Simulation summary

Hf0.5Zr0.5O2 (polar orthorhombic Pca2₁) doped with Cd on 3.12% of the cation sublattice and charge-balanced by vacancies on 1.56% of O sites, no applied stress, one SQS realization with cell contents Zr16Hf15CdO63 by r2SCAN+rVV10 → ECN of Cd 5.7, average first-shell bond length of Cd 2.275 Å, ECN of Hf 6.7, average first-shell bond length of Hf 2.129 Å, ECN of Zr 6.7, average first-shell bond length of Zr 2.143 Å
polar orthorhombic (Pca21) HfO2 with Cd on 3.12% of the cation sites and compensating vacancies on 1.56% of the O sites, stress-free, one quasi-random Hf31CdO63 cell by r2SCAN+rVV10 → ECN of Cd 5.7, average first-shell bond length of Cd 2.272 Å, ECN of Hf 6.7, average first-shell bond length of Hf 2.128 Å, ECN of O 3.4, average first-shell bond length of O 2.129 Å
tetragonal (P42/nmc) ZrO2:Cd with Cd at a cation-site fraction of 6.25% and compensating V_O at an O-site fraction of 3.12%, no applied stress, one SQS realization with cell contents Zr30Cd2O62 by r2SCAN+rVV10 → ECN of Cd 6.4, average first-shell bond length of Cd 2.321 Å, ECN of Zr 6.7, average first-shell bond length of Zr 2.152 Å, ECN of O 3.4, average first-shell bond length of O 2.158 Å